Calculated properties

Mg3WN3 [Cmcm] was studied in r2SCAN + SOC (remark: The undoped crystal's own electrons and holes change the coefficient by 10 μV/K or more up to 10²⁰ per cm³ at 300 K, up to 10²⁰ at 600 K and up to 10²¹ at 900 K, and the second set's often at heavier doping and lower temperature too. Those values, of which some even have their sign reversed, hang on the overlap, and on giving electrons and holes the same relaxation time. r2SCAN can close a real gap), where its undoped carriers of each sign (300 K) equals 1.4e+20 per cm³, its undoped carriers of each sign (600 K) equals 1.7e+20 per cm³ and its undoped carriers of each sign (900 K) equals 2.2e+20 per cm³.